Computed values

r2SCAN predicts that Lu2Co7Pd5 (I4/mmm, #139) (remark: the magnetic order is undecided) has a largest local moment of 2.11 Bohr magnetons, a volume magnetization μ0M of 0.79 T, a Fermi-level spin polarization magnitude of 62 % and an energy gain of the FM state over the most stable alternative spin configuration of 0.3 meV per magnetic atom.
the RPA on formation and cohesion (on PBEsol's orbitals) predicts that OsBe4Si (F-43m, #216) has a RPA cohesive energy of 4.52 eV/atom and a RPA-calculated E_form of -0.32 eV/atom.
r2SCAN+rVV10 gives cubic quadruple perovskite CaMn7O12 a total magnetic moment per atom of 1.35 μB per atom.
r2SCAN predicts that collapsed tetragonal CaFe2As2 (I4/mmm) (no spin) has a compression modulus of 95 GPa.
DD-r2SCANH with spin-orbit coupling gives tetragonal thallium perrhenate an energy by which the lowest direct gap exceeds the band gap with the DD-r2SCANH functional of 0.06 eV.
HSE06 predicts that ZnTh2TiP2N8 (C2, #5) has a theoretical VBM–CBM gap of 2.72 eV.
PBE predicts that Ag2FeNbO6 (R3, #146) has a largest local moment of 2.03 Bohr magnetons, a volume magnetization μ0M of 0.00 T and an energy gain of the FM state over the most stable alternative spin configuration of -18 meV per magnetic atom.
PBE gives ZrNi3 (R-3m) a formation enthalpy of -0.48 eV/atom.
r2SCAN predicts that CoRuP (Pnma, #62) has a total magnetic moment per atom of 0.66 μB per atom.
HSE06 predicts that CaCuP (P63/mmc, #194) has a formation enthalpy of -0.96 eV/atom.
r2SCAN+rVV10 gives Li2SrAs (P4/nmm) a total magnetic moment per atom of 0.00 μB per atom.
PBE gives NaLiS (P4/nmm, #129) a formation enthalpy of -1.23 eV/atom.